DFT results

crystal	symmetry	system	theory	remark	top optical phonon [cm-1]
rhombohedral SnCd4Se2Te3	R3m	in the Pb4SnSe2Te3 lattice	DFT-r2SCAN	without LO-TO splitting	153
monoclinic Au4MnZr	C2/m	-	SevenNet-l3i5 (machine-learned potential)	without LO-TO splitting	179
tetragonal Bi2Mn2Ba	I4/mmm	pressure: 0.5 GPa	SevenNet-0 (machine-learned potential)	doubtful: it relaxed to a cell whose proportions differ from the given one's by over 8%; without LO-TO splitting	141
monoclinic Y4PAsBi2	P2/m	-	PET-OMat-S (machine-learned potential)	without LO-TO splitting	240